DFT results

NpCl3 (space group P63/m), (0001) surface, 8.4 Å film by HSEsol => largest spin moment on one atom 3.927 μB
Zr$_{4}$AsN$_{2}$S (space group P-6m2), (11-20) surface, 6.8 Å thick film by HSE06 (remark: doubtful: it includes the strain energy of another functional's geometry) => surface energy 1.76 J/m2
ordered Sn$_{0.5}$Si$_{1.5}$GeC (space group P3m1) by r²SCAN => energy of formation 0.42 eV/atom
Rh$_{2}$TaMg (space group I4/mmm), (100) surface, 8.4 Å thick film by PBEsol => density of states within about 0.2 eV of the Fermi level 0.829 states/eV per atom